Calculated properties

compound & space group & system & theory & remark & substitution energy [eV] \\
\hline
silver diphosphide (AgP2) & #14 & Ge incorporated on the P sublattice (Ge_P) (5-fold site), 1 in 16 & DFT-LDA & doubtful: it includes the strain energy of another functional's geometry & 0.47 \\